DFT results

GGA-PBEsol predicts that V2PdN (space group P63/mmc) has a lowest optical phonon at the zone centre (negative if imaginary) of 75.26 cm⁻¹, a resistivity from phonons at 300 K (in the basal plane) of 16.21 μΩ cm, a resistivity from phonons at 300 K (along c) of 19.71 μΩ cm, an electron-phonon coupling constant λ of 0.378 and an electrons' mean free path at 300 K of 5.742 nm. GGA-PBEsol predicts that Ge5Si3 (space group Pm) (+1.2% (001) biaxial strain) has an energy relative to the unstrained cell of 3.489 meV/atom and a mean in-plane stress, positive in tension of 2.114 GPa.